Simulation summary

[r2SCAN+U and HSE06] rhombohedral YScCr2O6 (space group R3): stiffness coefficient c11 = 342 GPa, stiffness coefficient c12 = 167 GPa, stiffness coefficient c13 = 121 GPa, stiffness coefficient c33 = 207 GPa, stiffness coefficient c44 = 106 GPa, stiffness coefficient c14 = -12.1 GPa
[DFT (r2SCAN)] orthorhombic CaTaO2N (calcium tantalum oxynitride) (space group Pmc2_1): stiffness coefficient c11 = 380 GPa, stiffness coefficient c12 = 97.6 GPa, stiffness coefficient c13 = 92.8 GPa, stiffness coefficient c22 = 304 GPa, stiffness coefficient c23 = 89.2 GPa, stiffness coefficient c33 = 298 GPa
[r2SCAN+rVV10 and r2SCAN] orthorhombic Ag3NbTe2S2 (space group Cmm2): stiffness coefficient c11 = 52.4 GPa, stiffness coefficient c12 = 22.0 GPa, stiffness coefficient c13 = 12.6 GPa, stiffness coefficient c22 = 44.7 GPa, stiffness coefficient c23 = 11.7 GPa, stiffness coefficient c33 = 51.1 GPa
[DFT (r2SCAN)] tetragonal Cu2InAlSe4 (space group I-4): stiffness coefficient c11 = 88.2 GPa, stiffness coefficient c12 = 54.2 GPa, stiffness coefficient c13 = 56.0 GPa, stiffness coefficient c33 = 88.7 GPa, stiffness coefficient c44 = 37.0 GPa, stiffness coefficient c66 = 36.4 GPa
[r2SCAN and PBEsol+U] monoclinic MnTiVSe2S2 (space group Cm): stiffness coefficient c11 = 109 GPa, stiffness coefficient c12 = 39.1 GPa, stiffness coefficient c13 = 32.6 GPa, stiffness coefficient c22 = 130 GPa, stiffness coefficient c23 = 34.5 GPa, stiffness coefficient c33 = 118 GPa
[r2SCAN and HSE06] Gd3CuSiS7 (space group P63): stiffness coefficient c11 = 132 GPa, stiffness coefficient c12 = 41.9 GPa, stiffness coefficient c13 = 53.0 GPa, stiffness coefficient c33 = 101 GPa, stiffness coefficient c44 = 39.7 GPa
[r2SCAN+U and HSE06] monoclinic TiV3O9 (space group Cc): stiffness coefficient c46 = 1.0 GPa
[r2SCAN+rVV10 and r2SCAN] monoclinic HgZnSe2 (space group Cm): stiffness coefficient c44 = 24.7 GPa, stiffness coefficient c55 = 20.6 GPa, stiffness coefficient c66 = 14.2 GPa, stiffness coefficient c15 = 2.1 GPa, stiffness coefficient c25 = 6.1 GPa, stiffness coefficient c35 = -9.1 GPa
[DFT (r2SCAN)] CuPt-ordered InGaP2: stiffness coefficient c11 = 137 GPa, stiffness coefficient c12 = 45.4 GPa, stiffness coefficient c13 = 39.6 GPa, stiffness coefficient c33 = 157 GPa, stiffness coefficient c44 = 38.0 GPa, stiffness coefficient c14 = -12.1 GPa
[r2SCAN+rVV10 and r2SCAN] monoclinic NiP2Se6 (space group C2): stiffness coefficient c46 = -0.4 GPa
[DFT (r2SCAN)] orthorhombic Zn2InPN4 (space group Pmn2_1): stiffness coefficient c11 = 313 GPa, stiffness coefficient c12 = 136 GPa, stiffness coefficient c13 = 109 GPa, stiffness coefficient c22 = 287 GPa, stiffness coefficient c23 = 92.9 GPa, stiffness coefficient c33 = 356 GPa
[DFT (r2SCAN)] orthorhombic Sr2Si5N8 (space group Pmn2_1): stiffness coefficient c11 = 365 GPa, stiffness coefficient c12 = 71.8 GPa, stiffness coefficient c13 = 77.4 GPa, stiffness coefficient c22 = 280 GPa, stiffness coefficient c23 = 130 GPa, stiffness coefficient c33 = 324 GPa
[r2SCAN+rVV10 and r2SCAN] Ba2ScAlTe5 (space group Cmc21): stiffness coefficient c11 = 73.8 GPa, stiffness coefficient c12 = 19.3 GPa, stiffness coefficient c13 = 26.6 GPa, stiffness coefficient c22 = 42.7 GPa, stiffness coefficient c23 = 26.5 GPa, stiffness coefficient c33 = 46.6 GPa
[r2SCAN+rVV10 and r2SCAN] La5GaSe8 (space group I-4): stiffness coefficient c16 = 3.9 GPa
[r2SCAN+rVV10 and r2SCAN] hexagonal ZrS2 (zirconium disulphide) (space group P6_3mc): stiffness coefficient c11 = 140 GPa, stiffness coefficient c12 = 29.2 GPa, stiffness coefficient c13 = 9.5 GPa, stiffness coefficient c33 = 34.0 GPa, stiffness coefficient c44 = 6.5 GPa
[DFT (r2SCAN)] orthorhombic In2AlN3 (space group Cmc2_1): stiffness coefficient c44 = 71.9 GPa, stiffness coefficient c55 = 69.9 GPa, stiffness coefficient c66 = 76.9 GPa